Computed values

An ordered monolayer of the phosphonic acid C12H11O3P (R-PO(OH)2 → RPO3H* + ½ H2, R = biphenyl-4-yl) on clean Ir(111) (2-molecule cell, 5.24 molecules/nm²) was studied in r²SCAN+rVV10 on rev-vdW-DF2 geometries (remark: not checked against measurements; a thicker slab probably binds a little more strongly), where its reaction energy per molecule (from the uncoated surface and the gas, negative if favourable) equals -2.13 eV.

An ordered monolayer of the phosphonic acid C18H39O3P (R-PO(OH)2 → RPO3H* + ½ H2, R = octadecyl) on clean Ru(0001) (2-molecule cell, 4.54 molecules/nm²) was studied in rev-vdW-DF2 (remark: not checked against measurements), where its reaction energy per molecule (from the uncoated surface and the gas, negative if favourable) equals -3.56 eV, its reaction energy per area (from the uncoated surface and the gas, negative if favourable) equals -16.1 eV/nm² and its work function of the uncoated surface equals 5.34 eV.

Within r²SCAN+rVV10 on rev-vdW-DF2 geometries, an ordered monolayer of the phosphonic acid C11H26NO3P (R-PO(OH)2 → RPO3H* + ½ H2, R = 11-aminoundecyl) on bare Co(0001) (3.17 molecules per nm², 1 per cell) (remark: not checked against measurements) is found to have a reaction energy per molecule (from the uncoated surface and the gas, negative if favourable) of -2.76 eV and a work function of the uncoated surface of 5.11 eV.

Within BEEF-vdW on rev-vdW-DF2 geometries, an ordered monolayer of the carboxylic acid C11H5F17O2 (R-COOH → RCOO* + ½ H2, R = 1H,1H,2H,2H-perfluorodecyl) on clean Al(111) (1-molecule cell, 2.9 molecules/nm²) (remark: not checked against measurements; a thicker slab binds a little more weakly) is found to have a reaction energy per molecule (from the uncoated surface and the gas, negative if favourable) of -2.48 eV.

Within r²SCAN+rVV10 on rev-vdW-DF2 geometries, an ordered monolayer of the carboxylic acid C7H5F9O2 (R-COOH → RCOO* + ½ H2, R = 1H,1H,2H,2H-perfluorohexyl) on clean NiAl(110) surface (1-molecule cell, 2.89 molecules/nm²) (remark: not checked against measurements) is found to have a reaction energy per molecule (from the uncoated surface and the gas, negative if favourable) of -2.02 eV and a work function of the uncoated surface of 4.88 eV.

Within rev-vdW-DF2, an ordered monolayer of the thiol C11H25NS (R-SH → RS* + H*, R = 11-aminoundecyl, H* on a surface anion) on rutile SnO₂, clean (110) surface (1-molecule cell, 2.33 molecules/nm²) (remark: not checked against measurements; sensitive to the slab's thickness) is found to have a reaction energy per molecule (from the uncoated surface and the gas, negative if favourable) of -2.89 eV and a reaction energy per area (from the uncoated surface and the gas, negative if favourable) of -6.7 eV/nm².

An ordered monolayer of the amine C10H6F17N (R-NH2 → RNH2*, R = 1H,1H,2H,2H-perfluorodecyl) on clean Rh(111) (1-molecule cell, 2.68 molecules/nm²) was studied in rev-vdW-DF2 (remark: not checked against measurements), where its reaction energy per molecule (from the uncoated surface and the gas, negative if favourable) equals -1.91 eV, its reaction energy per area (from the uncoated surface and the gas, negative if favourable) equals -5.1 eV/nm² and its work function of the uncoated surface equals 5.45 eV.

An ordered monolayer of the thiol C4H10S (R-SH → RS* + H*, R = butyl, H* on a surface anion) on bare AlN(10-10) (4.32 molecules per nm², 2 per cell) was studied in r²SCAN+rVV10 on rev-vdW-DF2 geometries (remark: not checked against measurements), where its reaction energy per molecule (from the uncoated surface and the gas, negative if favourable) equals -3.38 eV.

Within rev-vdW-DF2, an ordered monolayer of the phosphonic acid C11H25O3P (R-PO(OH)2 → RPO3H* + H*, R = undecyl, H* on a surface anion) on bare rutile TiO2(110) (3.49 molecules per nm², 2 per cell) (remark: not checked against measurements; sensitive to the slab's thickness; protons moved, so the layer isn't quite the equation's product) is found to have a reaction energy per molecule (from the uncoated surface and the gas, negative if favourable) of -3.17 eV and a reaction energy per area (from the uncoated surface and the gas, negative if favourable) of -11.1 eV/nm².

An ordered monolayer of the phosphonic acid C12H24F3O3P (R-PO(OH)2 → RPO3H* + ½ H2, R = 12,12,12-trifluorododecyl) on clean Pt(111) (1-molecule cell, 3.75 molecules/nm²) was studied in r²SCAN+rVV10 on rev-vdW-DF2 geometries (remark: not checked against measurements), where its reaction energy per molecule (from the uncoated surface and the gas, negative if favourable) equals -2.01 eV and its work function of the uncoated surface equals 5.84 eV.

Within rev-vdW-DF2, an ordered monolayer of the carboxylic acid C12H25NO2 (R-COOH → RCOO* + ½ H2, R = 11-aminoundecyl) on clean W(110) (1-molecule cell, 3.54 molecules/nm²) (remark: not checked against measurements; a carboxylate has bent over, and binds through its carbon too) is found to have a reaction energy per molecule (from the uncoated surface and the gas, negative if favourable) of -3.22 eV and a reaction energy per area (from the uncoated surface and the gas, negative if favourable) of -11.4 eV/nm².

Within rev-vdW-DF2, an ordered monolayer of the thiol C12H23F3S (R-SH → RS* + ½ H2, R = 12,12,12-trifluorododecyl) on clean TiN(100) surface (2-molecule cell, 3.2 molecules/nm²) (remark: not checked against measurements) is found to have a reaction energy per molecule (from the uncoated surface and the gas, negative if favourable) of -2.10 eV, a reaction energy per area (from the uncoated surface and the gas, negative if favourable) of -6.7 eV/nm² and a work function of the uncoated surface of 3.18 eV.

Within r²SCAN+rVV10 on rev-vdW-DF2 geometries, an ordered monolayer of the phosphonic acid C11H26NO3P (R-PO(OH)2 → RPO3H* + H*, R = 11-aminoundecyl, H* on a surface anion) on bare w-ZnO(10-10) (2-molecule cell, 2.39 molecules/nm²) (remark: not checked against measurements; protons moved, so the layer isn't quite the equation's product) is found to have a reaction energy per molecule (from the uncoated surface and the gas, negative if favourable) of -4.35 eV.

An ordered monolayer of the silanetriol C12H12O3Si (O-H* + R-Si(OH)3 → O-Si(OH)2R* + H2O, R = biphenyl-4-yl) on 4H-SiC(0001) surface with 1 ML OH (one per outermost Si atom) (2-molecule cell, 4.88 molecules/nm²) was studied in r²SCAN+rVV10 on rev-vdW-DF2 geometries (remark: not checked against measurements; on the hexagonally stacked one of this polytype's two terraces; the silanes aren't cross-linked; a packing that reacted further is lower, so the layer may not last), where its reaction energy per molecule (from the uncoated surface and the gas, negative if favourable) equals 0.08 eV.

Within rev-vdW-DF2, an ordered monolayer of the carboxylic acid C7HF5O2 (R-COOH → RCOO* + H*, R = pentafluorophenyl, H* on a surface anion) on clean GaN(10-10) surface (1-molecule cell, 3.04 molecules/nm²) (remark: not checked against measurements) is found to have a reaction energy per molecule (from the uncoated surface and the gas, negative if favourable) of -3.78 eV and a reaction energy per area (from the uncoated surface and the gas, negative if favourable) of -11.5 eV/nm².

Within rev-vdW-DF2, an ordered monolayer of the amine C10H6F17N (R-NH2 → RNH2*, R = 1H,1H,2H,2H-perfluorodecyl) on bare θ-TaN(0001), Ta termination (1-molecule cell, 2.69 molecules/nm²) (remark: not checked against measurements; the uncoated surface has a lower, rebuilt form) is found to have a reaction energy per molecule (from the uncoated surface and the gas, negative if favourable) of -1.85 eV and a reaction energy per area (from the uncoated surface and the gas, negative if favourable) of -5.0 eV/nm².

An ordered monolayer of the amine C12H27N (R-NH2 → RNH2*, R = dodecyl) on clean RuO₂(110) surface (2-molecule cell, 5.1 molecules/nm²) was studied in BEEF-vdW on rev-vdW-DF2 geometries (remark: not checked against measurements; r2SCAN+rVV10's magnetism here may be an artefact; not every molecule is bonded to the surface; without spin, though the layer may be magnetic), where its reaction energy per molecule (from the uncoated surface and the gas, negative if favourable) equals -1.83 eV.

Within r²SCAN+rVV10 on rev-vdW-DF2 geometries, an ordered monolayer of the thiol C11H24S (R-SH → RS* + ½ H2, R = undecyl) on clean Ni(111) (1-molecule cell, 3.85 molecules/nm²) (remark: not checked against measurements) is found to have a reaction energy per molecule (from the uncoated surface and the gas, negative if favourable) of -2.64 eV and a work function of the uncoated surface of 5.00 eV.

An ordered monolayer of the thiol C4H10S (R-SH → RS* + H*, R = butyl, H* on a surface anion) on rutile GeO₂, clean (110) surface (1-molecule cell, 2.8 molecules/nm²) was studied in rev-vdW-DF2 (remark: not checked against measurements; sensitive to the slab's thickness), where its reaction energy per molecule (from the uncoated surface and the gas, negative if favourable) equals -1.74 eV and its reaction energy per area (from the uncoated surface and the gas, negative if favourable) equals -4.9 eV/nm².

An ordered monolayer of the alkene C10H20 (Si-H* + R-CH=CH2 → Si-CH2CH2R*, R = octyl) on Si(110) with every atop Si site capped by one H atom (2-molecule cell, 4.79 molecules/nm²) was studied in BEEF-vdW on rev-vdW-DF2 geometries (remark: not checked against measurements), where its reaction energy per molecule (from the uncoated surface and the gas, negative if favourable) equals -1.57 eV.

Within BEEF-vdW on rev-vdW-DF2 geometries, an ordered monolayer of the phosphonic acid C8H19O3P (R-PO(OH)2 → RPO3H* + ½ H2, R = octyl) on clean RuAl(110) surface (2-molecule cell, 3.19 molecules/nm²) (remark: not checked against measurements; r2SCAN+rVV10's magnetism here may be an artefact) is found to have a reaction energy per molecule (from the uncoated surface and the gas, negative if favourable) of -2.06 eV and a work function of the uncoated surface of 4.91 eV.

Within r²SCAN+rVV10 on rev-vdW-DF2 geometries, an ordered monolayer of the carboxylic acid C7HF5O2 (R-COOH → RCOO* + ½ H2, R = pentafluorophenyl) on clean Au(111) (2-molecule cell, 3.43 molecules/nm²) (remark: not checked against measurements; without the herringbone reconstruction) is found to have a reaction energy per molecule (from the uncoated surface and the gas, negative if favourable) of -0.31 eV and a work function of the uncoated surface of 5.29 eV.

An ordered monolayer of the sulfonic acid C8H18O3S (R-SO3H → RSO3* + H*, R = octyl, H* on a surface anion) on adsorbate-free monoclinic ZrO₂(001) surface (1-molecule cell, 3.73 molecules/nm²) was studied in BEEF-vdW on rev-vdW-DF2 geometries (remark: not checked against measurements; the surface may rebuild to a lower form), where its reaction energy per molecule (from the uncoated surface and the gas, negative if favourable) equals -2.55 eV.

Within optB88-vdW on rev-vdW-DF2 geometries, an ordered monolayer of the amine C4H11N (R-NH2 → RNH2*, R = butyl) on clean TiC(100) surface (1-molecule cell, 5.36 molecules/nm²) (remark: not checked against measurements) is found to have a reaction energy per molecule (from the uncoated surface and the gas, negative if favourable) of -1.22 eV.

An ordered monolayer of the sulfonic acid C8H18O3S (R-SO3H → RSO3* + H*, R = octyl, H* on a surface anion) on bare tetragonal SrTiO3(001), SrO-ended (2.2 molecules per nm², 2 per cell) was studied in optB88-vdW on rev-vdW-DF2 geometries (remark: not checked against measurements), where its reaction energy per molecule (from the uncoated surface and the gas, negative if favourable) equals -3.88 eV.

Within BEEF-vdW on rev-vdW-DF2 geometries, an ordered monolayer of the phosphonic acid C7H9O3P (R-PO(OH)2 → RPO3H* + ½ H2, R = benzyl) on clean Ta(110) (2-molecule cell, 3.72 molecules/nm²) (remark: not checked against measurements) is found to have a reaction energy per molecule (from the uncoated surface and the gas, negative if favourable) of -2.96 eV and a work function of the uncoated surface of 5.00 eV.

An ordered monolayer of the carboxylic acid C7H6O2 (R-COOH → RCOO* + H*, R = phenyl, H* on a surface anion) on uncovered (0001) surface of the hexagonal phase of La₂O₃ (2-molecule cell, 2.99 molecules/nm²) was studied in optB88-vdW on rev-vdW-DF2 geometries (remark: not checked against measurements; includes a rearrangement of the surface), where its reaction energy per molecule (from the uncoated surface and the gas, negative if favourable) equals -2.43 eV.

An ordered monolayer of the phosphonic acid C11H23O3P (R-PO(OH)2 → RPO3H* + ½ H2, R = undec-10-enyl) on bare Cu(100) (3.94 molecules per nm², 1 per cell) was studied in optB88-vdW on rev-vdW-DF2 geometries (remark: not checked against measurements), where its reaction energy per molecule (from the uncoated surface and the gas, negative if favourable) equals -2.94 eV.